## S-decorated Ru (10-11) grain boundary (interstitial site 1 + tight substitutional site)
r2SCAN (our DFT code, on a learned potential's structure) results
specific grain boundary resistance: 1.331 fΩ m²

## Cu Σ9(221) grain boundary with a vacancy at the loose site
r2SCAN (CP2K, on a learned potential's structure) results
specific grain boundary resistance: 0.1897 fΩ m²

## Σ7(123) grain boundary in Mo with substitutional S at the tight site
LDA (SIESTA, on a learned potential's structure, single-ζ) results
specific grain boundary resistance: 1.124 fΩ m²

## Σ5(310) Mo grain boundary with C at interstitial sites 1 and 2
r2SCAN (CP2K, on a learned potential's structure) results
specific grain boundary resistance: 1.343 fΩ m²